{"formula": "As₃SbSe₆", "sg": "Pmc2₁", "xc": "HSE06+D3", "average nearest-neighbor distance around As (CN = 3) [angstrom]": 2.497}